Simulation summary

CuPd6Se2 (space group Fmmm) / r2SCAN meta-GGA / mean net atomic charge of Pd from Bader analysis -0.02 e / mean net atomic charge of Cu from Bader analysis 0.35 e / mean net atomic charge of Se from Bader analysis -0.11 e
Cu2SiTe4 (space group P-42m) / r2SCAN+rVV10 / mean net atomic charge of Cu from Bader analysis 0.19 e / mean net atomic charge of Si from Bader analysis 0.80 e / mean net atomic charge of Te from Bader analysis -0.30 e
Ag3SF (space group R3) / r2SCAN meta-GGA / mean net atomic charge of Ag from Bader analysis 0.47 e / mean net atomic charge of S from Bader analysis -0.65 e / mean net atomic charge of F from Bader analysis -0.77 e
Zn3RhNi2 (space group Cmmm) / r2SCAN meta-GGA / mean net atomic charge of Ni from Bader analysis -0.19 e / mean net atomic charge of Rh from Bader analysis -0.58 e / mean net atomic charge of Zn from Bader analysis 0.32 e
GaPd3Ba4 (space group Pmm2) / r2SCAN meta-GGA / mean net atomic charge of Ba from Bader analysis 1.12 e / mean net atomic charge of Pd from Bader analysis -1.24 e / mean net atomic charge of Ga from Bader analysis -0.77 e
BaSi2As2 (space group P42mc) / r2SCAN+rVV10 / mean net atomic charge of Ba from Bader analysis 1.37 e / mean net atomic charge of Si from Bader analysis 0.63 e / mean net atomic charge of As from Bader analysis -1.31 e
Zr2CaTeO8 (space group Cmmm) / r2SCAN meta-GGA / mean net atomic charge of Ca from Bader analysis 1.61 e / mean net atomic charge of Zr from Bader analysis 2.69 e / mean net atomic charge of Te from Bader analysis 3.50 e / mean net atomic charge of O from Bader analysis -1.31 e
CaGe2Br6 (space group C2/m) / r2SCAN+rVV10 / mean net atomic charge of Ca from Bader analysis 1.54 e / mean net atomic charge of Ge from Bader analysis 1.00 e / mean net atomic charge of Br from Bader analysis -0.59 e
Ga3RhRu2Zr3 (space group P-62m) / r2SCAN meta-GGA / mean net atomic charge of Zr from Bader analysis 1.56 e / mean net atomic charge of Ru from Bader analysis -1.56 e / mean net atomic charge of Rh from Bader analysis -1.23 e / mean net atomic charge of Ga from Bader analysis -0.11 e
C5H11KO8S (space group P21) / r2SCAN+rVV10 / mean net atomic charge of K from Bader analysis 0.89 e / mean net atomic charge of H from Bader analysis 0.31 e / mean net atomic charge of C from Bader analysis 0.51 e / mean net atomic charge of O from Bader analysis -1.27 e / mean net atomic charge of S from Bader analysis 3.33 e
Rh2AgSi (space group P4/mmm) / r2SCAN meta-GGA / mean net atomic charge of Rh from Bader analysis -0.60 e / mean net atomic charge of Ag from Bader analysis 0.03 e / mean net atomic charge of Si from Bader analysis 1.18 e
RuPtO4 (space group I41md) / r2SCAN meta-GGA / mean net atomic charge of Pt from Bader analysis 1.73 e / mean net atomic charge of Ru from Bader analysis 1.91 e / mean net atomic charge of O from Bader analysis -0.91 e
C3H8S2 (space group P21/c) / r2SCAN+rVV10 / mean net atomic charge of C from Bader analysis -0.17 e / mean net atomic charge of H from Bader analysis 0.07 e / mean net atomic charge of S from Bader analysis -0.01 e
CdAc6Si2S14 (space group P3) / r2SCAN+rVV10 / mean net atomic charge of Cd from Bader analysis 0.92 e / mean net atomic charge of Ac from Bader analysis 2.11 e / mean net atomic charge of Si from Bader analysis 2.71 e / mean net atomic charge of S from Bader analysis -1.35 e
Zn12CuPd3 (space group P4/mmm) / r2SCAN meta-GGA / mean net atomic charge of Pd from Bader analysis -0.65 e / mean net atomic charge of Cu from Bader analysis -0.19 e / mean net atomic charge of Zn from Bader analysis 0.18 e
Cs3B6H12Se4Br (space group P63mc) / r2SCAN meta-GGA / mean net atomic charge of Cs from Bader analysis 0.86 e / mean net atomic charge of B from Bader analysis 1.60 e / mean net atomic charge of H from Bader analysis -0.65 e / mean net atomic charge of Se from Bader analysis -0.89 e / mean net atomic charge of Br from Bader analysis -0.83 e